Simulation summary

O vacancy near the amorphous ZrO<sub>2</sub>/amorphous SiO<sub>2</sub> interface (0.3 Å into the amorphous ZrO2 from interface 1, total charge +2, reaction: H in the O vacancy + H on a nearby anion → the vacancy + H2) was studied in r²SCAN + harmonic transition-state theory (remark: one path at one site in one model; only H's modes are counted; no tunnelling; not checked against measurements), where its kinetic isotope effect on the reverse rate, hydrogen over deuterium (at 125 °C) equals 1.9 and its kinetic isotope effect on the reverse rate, hydrogen over deuterium (at 400 °C) equals 1.9.
a regular O atom near the interface of amorphous SiO2 on amorphous InGaZnO4 (model 2) (3.4 Å into the amorphous InGaZnO4 from interface 2, total charge +1, reaction: O-H → H on another O, sought towards the channel's middle) was studied in r²SCAN + harmonic transition-state theory (remark: one path at one site in one model; the products have a lower arrangement; only H's modes are counted; no tunnelling; not checked against measurements), where its kinetic isotope effect on the reverse rate, hydrogen over deuterium (at 125 °C) equals 3.6 and its kinetic isotope effect on the reverse rate, hydrogen over deuterium (at 400 °C) equals 2.4.
regular Zn-O bond near the a-HfO<sub>2</sub>/a-InGa<sub>3</sub>Zn<sub>2</sub>O<sub>8</sub> interface (0.3 Å into the amorphous HfO2 from interface 1, total charge 0, reaction: Zn-O + H2 → Zn-H + H-O) was studied in r²SCAN + harmonic transition-state theory (remark: one path at one site in one model; the bonds that change differ from those named; the end differs between HSE06 and r2SCAN; only H's modes are counted; no tunnelling; not checked against measurements), where its kinetic isotope effect on the reverse rate, hydrogen over deuterium (at 125 °C) equals 2.3 and its kinetic isotope effect on the reverse rate, hydrogen over deuterium (at 400 °C) equals 1.7.
an unsaturated Si bond (backing atoms Ge, Ge, O) in the vicinity of the boundary between HfO<sub>2</sub>/SiO<sub>2</sub> and Si<sub>0.75</sub>Ge<sub>0.25</sub>(001) constrained to the Si in-plane lattice parameter (0.4 Å into the Si0.75Ge0.25 from interface 4, the lower (001) face of Si0.75Ge0.25 against SiO2, total charge +1, reaction: Si-H → bare Si + H in a nearby bond) was studied in r²SCAN + harmonic transition-state theory (remark: one path at one site in one model; the bonds that change differ from those named; only H's modes are counted; no tunnelling; the same calculation in HSE06 missed its lab check), where its kinetic isotope effect on the reverse rate, hydrogen over deuterium (at 125 °C) equals 2.1 and its kinetic isotope effect on the reverse rate, hydrogen over deuterium (at 400 °C) equals 1.7.
a regular Si-O bond near the interface of SiO2 on the polar faces of GaN (1.3 Å into the amorphous SiO2 from interface 1, the Ga face, (0001), of GaN against SiO2, total charge 0, reaction: Si-O + H2O → Si-OH + H-O) was studied in r²SCAN + harmonic transition-state theory (remark: one path at one site in one model; an end point may not be fully relaxed; more than one step, with one saddle converged; the products have a lower arrangement; only H's modes are counted, with one too many at the saddle; no tunnelling; not checked against measurements), where its kinetic isotope effect on the reverse rate, hydrogen over deuterium (at 125 °C) equals 0.9 and its kinetic isotope effect on the reverse rate, hydrogen over deuterium (at 400 °C) equals 0.9.
an O vacancy near the interface of orthorhombic Hf0.5Zr0.5O2(100) on amorphous SiO2 (5.0 Å into the amorphous SiO2 from interface 1, total charge 0, reaction: Si-Si + a free H atom → Si• + H-Si, or a bridge of H) was studied in r²SCAN + harmonic transition-state theory (remark: one path at one site in one model; may include a change elsewhere in the stack; only H's modes are counted; no tunnelling; not checked against measurements), where its kinetic isotope effect on the reverse rate, hydrogen over deuterium (at 125 °C) equals 4.4 and its kinetic isotope effect on the reverse rate, hydrogen over deuterium (at 400 °C) equals 2.3.
Within r²SCAN + harmonic transition-state theory, Si dangling bond back-bonded to two N and one O near the Si<sub>2</sub>N<sub>2</sub>O/Si(001) interface (3.4 Å into the amorphous Si2N2O from interface 2, total charge 0, reaction: Si• + NH3 → Si-NH2 + H) (remark: one path at one site in one model; the bonds that change differ from those named; the released atom ends up bonded, not free; only H's modes are counted; no tunnelling; not checked against measurements) is found to have a kinetic isotope effect on the reverse rate, hydrogen over deuterium (at 125 °C) of 2.6 and a kinetic isotope effect on the reverse rate, hydrogen over deuterium (at 400 °C) of 1.8.
Within r²SCAN + harmonic transition-state theory, a near-interface N dangling bond back-bonded to two Si for Si<sub>3</sub>N<sub>4</sub> on polar GaN faces (4.8 Å into the amorphous Si3N4 from interface 2, the N face, (000-1), of GaN against Si3N4, total charge 0, reaction: N• + H2 → N-H + H) (remark: one path at one site in one model; only H's modes are counted; no tunnelling; not checked against measurements) is found to have a kinetic isotope effect on the reverse rate, hydrogen over deuterium (at 125 °C) of 1.9 and a kinetic isotope effect on the reverse rate, hydrogen over deuterium (at 400 °C) of 1.7.
an O vacancy near the interface of SiO2 on relaxed Si0.25Ge0.75(001) (0.1 Å into the Si0.25Ge0.75 from interface 1, total charge 0, reaction: Si-Si + H2 → Si-H + H-Si) was studied in r²SCAN + harmonic transition-state theory (remark: one path at one site in one model; only H's modes are counted; no tunnelling; not checked against measurements), where its kinetic isotope effect on the reverse rate, hydrogen over deuterium (at 125 °C) equals 3.1 and its kinetic isotope effect on the reverse rate, hydrogen over deuterium (at 400 °C) equals 2.1.
regular O atom near the a-HfO<sub>2</sub>/a-In<sub>3</sub>GaZn<sub>2</sub>O<sub>8</sub> interface (2.8 Å into the amorphous In3GaZn2O8 from interface 2, total charge +1, reaction: O-H → H on another O, sought towards the channel's middle) was studied in r²SCAN + harmonic transition-state theory (remark: one path at one site in one model; an end point may not be fully relaxed; the products have a lower arrangement; only H's modes are counted, with one too many at the saddle; no tunnelling; not checked against measurements), where its kinetic isotope effect on the reverse rate, hydrogen over deuterium (at 125 °C) equals 2.6 and its kinetic isotope effect on the reverse rate, hydrogen over deuterium (at 400 °C) equals 1.7.
a Si DB (SiO2≡Si•) near the SiO<sub>2</sub>/strained Si<sub>0.75</sub>Ge<sub>0.25</sub>(110) interface (Si<sub>0.75</sub>Ge<sub>0.25</sub> lattice-matched to Si) (1.4 Å into the amorphous SiO2 from interface 1, total charge 0, reaction: Si-H + HF → Si-F + H2) was studied in r²SCAN + harmonic transition-state theory (remark: one path at one site in one model; the products have a lower arrangement; only H's modes are counted; no tunnelling; not checked against measurements), where its kinetic isotope effect on the reverse rate, hydrogen over deuterium (at 125 °C) equals 2.1 and its kinetic isotope effect on the reverse rate, hydrogen over deuterium (at 400 °C) equals 2.0.
Within r²SCAN + harmonic transition-state theory, regular Hf-O bond near the a-HfO<sub>2</sub>/a-InGaZn<sub>4</sub>O<sub>7</sub> interface (0.9 Å into the amorphous HfO2 from interface 1, total charge 0, reaction: Hf-O + H2 → Hf-H + H-O) (remark: one path at one site in one model; only H's modes are counted; no tunnelling; not checked against measurements) is found to have a kinetic isotope effect on the reverse rate, hydrogen over deuterium (at 125 °C) of 2.4 and a kinetic isotope effect on the reverse rate, hydrogen over deuterium (at 400 °C) of 1.8.
Within r²SCAN + harmonic transition-state theory, regular Ge-Ge bonding site near the interface of Ge(001) with GeO<sub>2</sub> (1.1 Å into the Ge from interface 1, total charge 0, reaction: Ge-Ge + H2 → Ge-H + H-Ge) (remark: one path at one site in one model; only H's modes are counted; no tunnelling; not checked against measurements) is found to have a kinetic isotope effect on the reverse rate, hydrogen over deuterium (at 125 °C) of 3.0 and a kinetic isotope effect on the reverse rate, hydrogen over deuterium (at 400 °C) of 2.0.
a Ga dangling bond (back-bonds to two As and one O) near Al<sub>2</sub>O<sub>3</sub> on In<sub>0.5</sub>Ga<sub>0.5</sub>As(001) with a cation-terminated surface (0.5 Å into the In0.5Ga0.5As from interface 2, the lower cation-terminated (001) face of In0.5Ga0.5As against Al2O3, total charge +1, reaction: Ga-H → bare Ga + H in a nearby bond) was studied in r²SCAN + harmonic transition-state theory (remark: one path at one site in one model; the bonds that change differ from those named; the products have a lower arrangement; only H's modes are counted, with one too many at the saddle; no tunnelling; not checked against measurements), where its kinetic isotope effect on the reverse rate, hydrogen over deuterium (at 125 °C) equals 1.0 and its kinetic isotope effect on the reverse rate, hydrogen over deuterium (at 400 °C) equals 1.0.
Within r²SCAN + harmonic transition-state theory, O vacancy near the amorphous Al<sub>2</sub>O<sub>3</sub>/amorphous In<sub>3</sub>GaZn<sub>2</sub>O<sub>8</sub> interface (2.6 Å into the amorphous In3GaZn2O8 from interface 1, total charge +1, reaction: H in the O vacancy → the vacancy + H on a nearby anion) (remark: one path at one site in one model; an end point may not be fully relaxed; may include a change elsewhere in the stack; more than one step, with one saddle converged; the path dips below its end; the products have a lower arrangement; only H's modes are counted; no tunnelling; not checked against measurements) is found to have a kinetic isotope effect on the reverse rate, hydrogen over deuterium (at 125 °C) of 5.1 and a kinetic isotope effect on the reverse rate, hydrogen over deuterium (at 400 °C) of 2.7.
Within r²SCAN + harmonic transition-state theory, O vacancy near the amorphous HfO<sub>2</sub>/amorphous SiO<sub>2</sub> interface (1.5 Å into the amorphous SiO2 from interface 1, total charge 0, reaction: the O vacancy + H2 → 2 H on its cations) (remark: one path at one site in one model; the H2 is bound to the site; only H's modes are counted; no tunnelling; not checked against measurements) is found to have a kinetic isotope effect on the reverse rate, hydrogen over deuterium (at 125 °C) of 1.9 and a kinetic isotope effect on the reverse rate, hydrogen over deuterium (at 400 °C) of 1.6.
Within r²SCAN + harmonic transition-state theory, a Ga DB (As_2O back-bonded) near Al<sub>2</sub>O<sub>3</sub>/GaAs(001) with Ga termination (0.5 Å into the GaAs from interface 2, the lower cation-terminated (001) face of GaAs against Al2O3, total charge 0, reaction: Ga• + H2O → Ga-OH + H) (remark: one path at one site in one model; the released atom ends up bonded, not free; the products have a lower arrangement; only H's modes are counted; no tunnelling; not checked against measurements) is found to have a kinetic isotope effect on the reverse rate, hydrogen over deuterium (at 125 °C) of 2.0 and a kinetic isotope effect on the reverse rate, hydrogen over deuterium (at 400 °C) of 1.6.
Within r²SCAN + harmonic transition-state theory, O vacancy near the amorphous Al<sub>2</sub>O<sub>3</sub>/amorphous InGa<sub>3</sub>Zn<sub>2</sub>O<sub>8</sub> interface (2.3 Å into the amorphous InGa3Zn2O8 from interface 2, total charge +1, reaction: H in the O vacancy → the vacancy + H on a nearby anion) (remark: one path at one site in one model; the products have a lower arrangement; only H's modes are counted; no tunnelling; not checked against measurements) is found to have a kinetic isotope effect on the reverse rate, hydrogen over deuterium (at 125 °C) of 5.9 and a kinetic isotope effect on the reverse rate, hydrogen over deuterium (at 400 °C) of 2.9.
O vacancy near the amorphous Al<sub>2</sub>O<sub>3</sub>/amorphous SiO<sub>2</sub> interface (0.5 Å into the amorphous SiO2 from interface 1, total charge +1, reaction: H in the O vacancy → the vacancy + H on a nearby anion) was studied in r²SCAN + harmonic transition-state theory (remark: one path at one site in one model; more than one step, with one saddle converged; the products have a lower arrangement; only H's modes are counted; no tunnelling; not checked against measurements), where its kinetic isotope effect on the reverse rate, hydrogen over deuterium (at 125 °C) equals 3.7 and its kinetic isotope effect on the reverse rate, hydrogen over deuterium (at 400 °C) equals 2.3.
a Si dangling bond (backed by three N) near the interface of Si3N4 on the polar faces of Al0.25Ga0.75N (5.1 Å into the amorphous Si3N4 from interface 2, the N face, (000-1), of Al0.25Ga0.75N against Si3N4, total charge +1, reaction: Si-H + H on an anion → bare Si + H2) was studied in r²SCAN + harmonic transition-state theory (remark: one path at one site in one model; the H2 is bound to the site; only H's modes are counted; no tunnelling; not checked against measurements), where its kinetic isotope effect on the reverse rate, hydrogen over deuterium (at 125 °C) equals 1.5 and its kinetic isotope effect on the reverse rate, hydrogen over deuterium (at 400 °C) equals 1.7.
a dangling bond of Si3≡C• type near the SiO<sub>2</sub> interface with both polar faces of 4H-SiC (model 4) (0.8 Å into the 4H-SiC from interface 2, the C face, (000-1), of 4H-SiC against SiO2, total charge 0, reaction: C• + H2 → C-H + H) was studied in r²SCAN + harmonic transition-state theory (remark: one path at one site in one model; the products have a lower arrangement; only H's modes are counted; no tunnelling; the same calculation in HSE06 missed its lab check), where its kinetic isotope effect on the reverse rate, hydrogen over deuterium (at 125 °C) equals 2.5 and its kinetic isotope effect on the reverse rate, hydrogen over deuterium (at 400 °C) equals 1.9.
Within r²SCAN + harmonic transition-state theory, regular O atom near the a-HfO<sub>2</sub>/a-InGaZnO<sub>4</sub> interface (4.0 Å into the amorphous InGaZnO4 from interface 1, total charge +1, reaction: O-H → H on another O, sought towards the channel's middle) (remark: one path at one site in one model; may include a change elsewhere in the stack; only H's modes are counted, with one too many at the saddle; no tunnelling; not checked against measurements) is found to have a kinetic isotope effect on the reverse rate, hydrogen over deuterium (at 125 °C) of 2.1 and a kinetic isotope effect on the reverse rate, hydrogen over deuterium (at 400 °C) of 1.5.
Within r²SCAN + harmonic transition-state theory, missing O atom near the interface of an Al<sub>2</sub>O<sub>3</sub> film on Al<sub>0.25</sub>Ga<sub>0.75</sub>N(0001) (1.1 Å into the amorphous Al2O3 from interface 2, the N face, (000-1), of Al0.25Ga0.75N against Al2O3, total charge +1, reaction: H in the O vacancy → the vacancy + H on a nearby anion) (remark: one path at one site in one model; the products have a lower arrangement; only H's modes are counted; no tunnelling; not checked against measurements) is found to have a kinetic isotope effect on the reverse rate, hydrogen over deuterium (at 125 °C) of 4.7 and a kinetic isotope effect on the reverse rate, hydrogen over deuterium (at 400 °C) of 2.6.